DFT results

## CuFeO3 (space group R-3, No. 148)
DFT-PBEsol results
enthalpy of formation: -1.03 eV per atom